According to r2SCAN (VASP), substitutional Ge on the Si site at the (4,4) quadruple Shockley stacking fault on the (0001) plane in SiC (P6_3mc, no. 186) (4H host, Zhdanov sequence running toward the Si-terminated surface, 0 charge state, energy zero at its bulk hexagonal site) (remark: not checked against measurements) has a site energy (0.9 Å from the fault's middle towards the anion face, in hexagonal stacking) of -0.001 eV, a site energy (1.6 Å from the fault's middle towards the cation face, in cubic stacking) of 0.031 eV, a site energy (3.5 Å from the fault's middle towards the anion face, in cubic stacking) of 0.021 eV, a site energy (4.1 Å from the fault's middle towards the cation face, in cubic stacking) of 0.018 eV and a site energy (13.5 Å from the fault's middle towards the anion face, in cubic stacking) of 0.034 eV.

At the PBEsol on rescaled r2SCAN geometries (VASP) level, interstitial He at the I3 (T2) stacking fault on (0001) in Ge (P63/mmc) (charge 0, relative to its lowest site in the bulk) (remark: not checked against measurements) shows a site energy (0.0 Å from the fault's middle, beside 6 Ge) of -0.006 eV.

At the HSE06 on r2SCAN geometries (VASP) level, Ti substituting for Si at an intrinsic stacking fault (ISF) on (111) in Si (Fd-3m, no. 227) (charge q = 0, vs. the same site in the bulk crystal) (remark: not checked against measurements) shows a site energy (0.4 Å from the fault's middle, in hexagonal stacking) of -0.084 eV and a site energy (2.8 Å from the fault's middle, in hexagonal stacking) of -0.046 eV.

At the r2SCAN (VASP) level, interstitial Li at the intrinsic stacking fault on (111) in GaP (F-43m) (charge +1, relative to its lowest site in the bulk on the polar fault's lower-energy side) (remark: not checked against measurements; uncertain by about 0.005 eV from the potential step across the fault) shows a site energy (1.5 Å from the fault's middle towards the anion face, beside 1 P and 1 Ga) of 0.607 eV, a site energy (1.6 Å from the fault's middle towards the cation face, beside 3 P and 3 Ga) of -0.005 eV, a site energy (4.3 Å from the fault's middle towards the anion face, beside 4 P) of -0.011 eV, a site energy (4.3 Å from the fault's middle towards the cation face, beside 4 Ga and 6 P) of 0.219 eV, a site energy (5.1 Å from the fault's middle towards the cation face, beside 4 P) of -0.004 eV and a site energy (10.7 Å from the fault's middle towards the anion face, beside 4 P) of 0.001 eV.

At the PBEsol on rescaled r2SCAN geometries (VASP) level, the As vacancy at the antiphase boundary on (110) in GaAs (F-43m, no. 216) (after in-plane rigid-body translation from the ideal structure, charge state +1, relative to the same site in the bulk) (remark: not checked against measurements; the reference site may not be converged) shows a site energy (1.1 Å from the fault's middle, beside 1 As and 3 Ga) of -0.750 eV and a site energy (3.0 Å from the fault's middle, beside 4 Ga) of -0.214 eV.

According to RPBE on rescaled r2SCAN geometries (VASP), nickel on an aluminum site at a coherent twin boundary (CTB) on (111) in Al (Fm-3m, no. 225) (with respect to the same site in the bulk) (remark: not checked against measurements) has a site energy (0.0 Å from the fault's middle, in hexagonal stacking) of 0.033 eV, a site energy (2.3 Å from the fault's middle, in cubic stacking) of 0.072 eV and a site energy (4.6 Å from the fault's middle, in cubic stacking) of -0.020 eV.

According to r2SCAN+rVV10 on rescaled PBEsol geometries, the solute Ag on the (0001) surface of Ru (P63/mmc) (unreconstructed, with the B step (close-packed, with a triangular microfacet), on the vicinal (01-19) surface with terraces 10.5 Å wide on average, between A and B steps in turn, one Ag per 8.1 Å of step, relative to Ag in place of a top-layer Ru atom in the terrace's middle) (remark: not checked against measurements) has a site energy (in place of a step-edge Ru atom) of -0.27 eV, a site energy (in place of a top-layer Ru atom at the step's foot) of 1.21 eV, a site energy (attached to the step as an adatom, with the extra Ru atom at the bulk's energy) of -0.27 eV and a site energy (as an adatom on the terrace, with the extra Ru atom at the bulk's energy) of 0.18 eV.